Computed values

Task: estimate the DFT-HSE06 result for In1 Ni1 Pd1 Y1 (space group No. 216).
Answer: calculated bandgap 0.00 eV

Q: What does DFT-PBEsol give for a (10$\bar{1}$0)-oriented surface of In3 Sb2 (space group No. 164) (thickness t = 4.2 Å)?
A: The calculated bandgap is 0.00 eV.

Task: estimate the DFT-r2SCAN result for Ge4 Mo4 Ti1 Zr3 (space group No. 6).
Answer: calculated bandgap 0.00 eV

Q: What does DFT-HSE06 give for the (110) surface of CoCu2Al2 (space group I4mm) (6.3 Å film)?
A: The calculated bandgap is 0.00 eV.

Q: What does DFT-HSE06 give for a (11$\bar{2}$0)-oriented surface of As1 Ni1 P1 Zr2 (space group No. 194) (thickness t = 5.7 Å)?
A: The calculated bandgap is 0.00 eV.

Task: estimate the HSE12s result for a sheet of Pt1 S6 Sn2 (space group No. 12) (2-layer slab).
Answer: calculated bandgap 2.42 eV

Task: estimate the DFT-HSE06 result for KLiCu2Cl4 (space group I222).
Answer: calculated bandgap 3.70 eV

Task: estimate the DFT-HSE06 result for Bi2 Ru1 (space group No. 58) (remark: doubtful).
Answer: calculated bandgap 0.31 eV